When a (110) slab of orthorhombic TiP₂S₆ (Fdd2, orthorhombic) (terminated by P over a half layer of S, 3 S and P, from the bulk band edges) is calculated with DFT-r2SCAN, the CBM depth below vacuum is 4.7 eV. When the (211) surface of SrMnO3 (Pm-3m) (ending in half a plane of O over SrMnO, from the bulk band edges) is calculated with r²SCAN+U, the CBM depth below vacuum is 5.2 eV. When a (110) slab of melilite-type Ca₂ZnGe₂O₇ (terminated by Ca over 2 O, from the bulk band edges) is calculated with DFT-HSE06, the CBM depth below vacuum is 2.7 eV. When a (201̄) slab of monoclinic BWO (C2/m, monoclinic) (terminated by O over O and Bi, from the bulk band edges) is calculated with DFT-r2SCAN, the CBM depth below vacuum is 4.5 eV. When a (110) slab of tetragonal Mg₂SnGeP₄ (I4̄, tetragonal) (terminated by P over MgSn, from the bulk band edges) is calculated with DFT-r2SCAN, the CBM depth below vacuum is 3.6 eV. We ran r²SCAN+U on a (010) slab of monoclinic Ca₆Ni₅O₁₅ (P2₁, monoclinic) (terminated by Ca over O, from the bulk band edges) and found that its CBM depth below vacuum is 3.3 eV. When a (101̄0) slab of hexagonal YGaO₃ (P6₃cm, hexagonal) (terminated by O over YGaO, O and YGaO₃, from the bulk band edges) is calculated with DFT-HSE06, the CBM depth below vacuum is 1.8 eV. We ran DFT-HSE06 on a (001) slab of monoclinic K₂Fe(SO₄)₂·6H₂O (P2₁/c, monoclinic) (terminated by H (out of OH₂) over H, OH (out of OH₂), 2 O, H, K, SO₂H, O, H, FeO₂, H, O, SO₂H, K, H, 2 O, OH₂, H, H, OH₂ and 2 O, from the bulk band edges) and found that its CBM depth below vacuum is 1.1 eV. When a (011̄2) slab of rhombohedral Ba₃In₄O₉ (R32, rhombohedral) (terminated by a half layer of BaO over O, from the bulk band edges) is calculated with DFT-HSE06, the CBM depth below vacuum is 1.9 eV. When a (010) slab of monoclinic cobalt diarsenide (terminated by As over Co, from the bulk band edges) is calculated with DFT-r2SCAN, the CBM depth below vacuum is 5.0 eV. When a (101̄) slab of monoclinic Sr₂SiTe₂S₂ (P2₁/m, monoclinic) (terminated by Sr over Te, from the bulk band edges) is calculated with DFT-HSE06, the CBM depth below vacuum is 2.6 eV. When a (110) slab of orthorhombic Te₂SO₇ (Pmn2₁, orthorhombic) (terminated by 2 O over O, from the bulk band edges) is calculated with DFT-HSE06, the CBM depth below vacuum is 3.4 eV. We ran r²SCAN+rVV10 on a (001) slab of triclinic C₃H₈Cl₅N₂NaO₂Os (P1̄, triclinic) (terminated by H over C, H, a half layer of C, a half layer of H, a half layer of C, N, N and H, from the bulk band edges) and found that its CBM depth below vacuum is 3.6 eV. We ran DFT-r2SCAN on the (22-1) surface of Ba(O2)3 (C2/c) (ending in O over half a plane of O, half a plane of O and BaO, from the bulk band edges) and found that its CBM depth below vacuum is 4.4 eV. We ran DFT-r2SCAN on the (101) surface of BaCe2FeS5 (I4/mcm) (ending in half a plane of S over S, Ce and S, from the bulk band edges) and found that its CBM depth below vacuum is 4.3 eV. When a (001) slab of orthorhombic lanthanum chromium oxide (terminated by 2 O over O, from the bulk band edges) is calculated with r²SCAN+U, the CBM depth below vacuum is 2.3 eV.